Nb2SnS2Se4 [P3m1, No. 156] by rVV10 => ΔH_f -0.67 eV per atom
Li5NbO5 [C2/m, No. 12] by r²SCAN+D3(BJ)-ATM => ΔH_f -2.49 eV per atom
ScPd2ZnGa2 [P-3m1, No. 164] by r2SCAN => ΔH_f -0.65 eV per atom
In2NSb [Pmc21] by r2SCAN => ΔH_f 0.07 eV per atom
Ru5Si [Cmmm, No. 65] by optB88-vdW (remark: doubtful: it includes the strain energy of another functional's geometry) => ΔH_f 0.05 eV per atom
LiVPd2 [P4/mmm, No. 123] by HSE06 => ΔH_f -0.34 eV per atom
PtSi2 [Cmce, No. 64] by PBEsol => ΔH_f -0.44 eV per atom
KRbRuSe2Cl4 [I-4m2, No. 119] by LDA (remark: doubtful: it includes the strain energy of another functional's geometry) => ΔH_f -0.97 eV per atom
YZrIn [I4mm, No. 107] by r2SCAN => ΔH_f -0.31 eV per atom
ordered Sn0.1Ge0.3Si0.6 [I-4m2, No. 119] by r²SCAN+rVV10+SOC => ΔH_f 0.06 eV per atom
B7N5P2 [I-4m2, No. 119] by PET-OMat-S+D3(BJ) (machine-learned potential) => ΔH_f -0.70 eV per atom
strontium carbonate [Ama2, No. 40] by HSE06 => ΔH_f -2.33 eV per atom; vs experimental value: SrCO3 (Pnma): formation enthalpy -1220.1 kJ/mol (298 K)